[GGA-PBE] Mn2NCl (P3m1), spins alternating (11-20) planes: density of states within about 0.2 eV of the Fermi level = 0.228 states/eV per atom, largest spin moment on one atom = 3.583 μB, energy relative to the ferromagnetic start = -126.2 meV per Mn atom
[WC] Al6WNb (No. 123): density of states within about 0.2 eV of the Fermi level = 0.452 states/eV per atom
[GGA-PBE] Mo2W (No. 164), +1.2% [0001] uniaxial strain: density of states within about 0.2 eV of the Fermi level = 0.550 states/eV per atom, mean Fermi velocity = 7.666 10⁵ m/s
[DFT-LDA] ZnLi (No. 227): density of states within about 0.2 eV of the Fermi level = 0.295 states/eV per atom, mean Fermi velocity = 10.27 10⁵ m/s, shear modulus (Hill average) = 33.73 GPa, Young's modulus (Hill average) = 84.23 GPa, elastic constant C11 = 75.53 GPa, elastic constant C12 = 46.00 GPa
[GGA-PBEsol] AlMn3 (No. 139), +2% (001) biaxial strain, out-of-plane dimension fixed: density of states within about 0.2 eV of the Fermi level = 0.932 states/eV per atom, mean Fermi velocity = 2.573 10⁵ m/s, spin polarisation near the Fermi level = -51.28 %, largest spin moment on one atom = 2.667 μB, energy relative to the unstrained cell = 9.264 meV/atom, mean in-plane stress, positive in tension = 5.951 GPa
[SCAN] In (P63/mmc) (remark: doubtful): density of states within about 0.2 eV of the Fermi level = 0.416 states/eV per atom, mean Fermi velocity = 12.99 10⁵ m/s
[GGA-PBEsol] gamma′-Co3Ta, P = 4.5 GPa: density of states within about 0.2 eV of the Fermi level = 0.961 states/eV per atom, mean Fermi velocity = 2.585 10⁵ m/s, Drude plasma energy (mean over directions) = 4.521 eV, resistivity times mean free path, ρλ (mean over directions) = 9.188 10⁻¹⁶ Ω m²
[LDA (VWN)] TaYP2Cl2 (No. 187), at the lattice parameters of ScTaP2Cl2: density of states within about 0.2 eV of the Fermi level = 0.665 states/eV per atom
[AM05] Tl2Li4CSe (No. 166): density of states within about 0.2 eV of the Fermi level = 0.259 states/eV per atom
[GGA-PBEsol] GeSb2Se2Te2 (R-3m), -3% biaxial strain in the (0001) plane: density of states within about 0.2 eV of the Fermi level = 0.247 states/eV per atom, energy relative to the unstrained cell = 8.403 meV/atom, mean in-plane stress, positive in tension = -1.509 GPa
[LAK] Ta3Si5 (No. 47): density of states within about 0.2 eV of the Fermi level = 0.328 states/eV per atom
[GGA-PBE] CuRuLa2Sb4 (No. 115): density of states within about 0.2 eV of the Fermi level = 0.734 states/eV per atom, spin polarisation near the Fermi level = 1.36 %, largest spin moment on one atom = 0.222 μB
[GGA-PBEsol] VBiSnTe4 (No. 160): density of states within about 0.2 eV of the Fermi level = 0.485 states/eV per atom, spin polarisation near the Fermi level = 85.89 %, largest spin moment on one atom = 2.691 μB
[DFT-LDA] NiCoSi4 (No. 166), uniaxial [0001] strain of +4.5%, laterally clamped: density of states within about 0.2 eV of the Fermi level = 0.207 states/eV per atom
[SCAN] Sn3Ge7 (No. 160) (remark: doubtful): density of states within about 0.2 eV of the Fermi level = 0.043 states/eV per atom
[revPBE+D3(BJ)] L10 CuAu (No. 123), +2% (001) biaxial strain, out-of-plane dimension fixed: density of states within about 0.2 eV of the Fermi level = 0.317 states/eV per atom, mean Fermi velocity = 11.36 10⁵ m/s
[MS2] NiO, 2D slab, strained +1% along both in-plane axes: density of states within about 0.2 eV of the Fermi level = 0.541 states/eV per atom, spin polarisation near the Fermi level = -46.57 %, largest spin moment on one atom = 1.083 μB, energy relative to the unstrained cell = 3.933 meV/atom, mean in-plane stress, positive in tension = 1.993 N/m
[SCAN] Ru6NbTa (No. 123): density of states within about 0.2 eV of the Fermi level = 1.110 states/eV per atom
[GGA-PBEsol] Hg3Ca (No. 221): density of states within about 0.2 eV of the Fermi level = 0.470 states/eV per atom, mean Fermi velocity = 8.492 10⁵ m/s
[WC] AlCrTi4N2 (No. 187), uniaxial [0001] strain of +1%, laterally clamped: density of states within about 0.2 eV of the Fermi level = 0.647 states/eV per atom, spin polarisation near the Fermi level = 1.89 %, largest spin moment on one atom = 2.503 μB
[RPBE] AuFeV6 (No. 200), +3.6% shear deformation between [110] and [001]: density of states within about 0.2 eV of the Fermi level = 0.996 states/eV per atom
[GGA-PBEsol] SnVSe4, 2D slab: density of states within about 0.2 eV of the Fermi level = 0.472 states/eV per atom
[GGA-PBEsol] ScNbMo2Fe2 (Imm2), -1% uniaxial strain along [010]: density of states within about 0.2 eV of the Fermi level = 1.129 states/eV per atom, energy relative to the unstrained cell = 1.340 meV/atom, uniaxial stress, positive in tension = -2.423 GPa
[LDA (VWN)] VSSe (No. 187), +1% biaxial strain parallel to (0001): density of states within about 0.2 eV of the Fermi level = 0.931 states/eV per atom, spin polarisation near the Fermi level = -11.15 %, largest spin moment on one atom = 0.331 μB
[GGA-PBEsol] In2Ba6NF (No. 225), -1.2% [001] uniaxial strain: density of states within about 0.2 eV of the Fermi level = 0.905 states/eV per atom, energy relative to the unstrained cell = 0.524 meV/atom, uniaxial stress, positive in tension = -0.438 GPa
[GGA-PBEsol] YCd (Pm-3m), on the lattice of TmCd: density of states within about 0.2 eV of the Fermi level = 1.192 states/eV per atom, mean Fermi velocity = 2.853 10⁵ m/s
[GGA-PBEsol] OsTl2Cl3Br3 (No. 42), +2.4% biaxial strain parallel to (001): density of states within about 0.2 eV of the Fermi level = 0.504 states/eV per atom, spin polarisation near the Fermi level = -95.31 %, largest spin moment on one atom = 1.251 μB, energy relative to the unstrained cell = 1.915 meV/atom, mean in-plane stress, positive in tension = 0.505 GPa
[PW91] Ni2PtRuGe4 (No. 6): density of states within about 0.2 eV of the Fermi level = 0.311 states/eV per atom
[GGA-PBEsol] Bi2Sn3 (No. 224), P = 1 GPa (remark: doubtful: the k-mesh, or the interpolation on it, may be too coarse): density of states within about 0.2 eV of the Fermi level = 0.302 states/eV per atom
[BLYP] NiCoFe2 (No. 156): density of states within about 0.2 eV of the Fermi level = 1.728 states/eV per atom, mean Fermi velocity = 2.171 10⁵ m/s
[DFT-LDA] MoPt2-type Pt2V: density of states within about 0.2 eV of the Fermi level = 0.664 states/eV per atom, mean Fermi velocity = 4.777 10⁵ m/s
[WC] YAu2Tl (Fm-3m), at 0.5 GPa: density of states within about 0.2 eV of the Fermi level = 0.448 states/eV per atom, mean Fermi velocity = 8.497 10⁵ m/s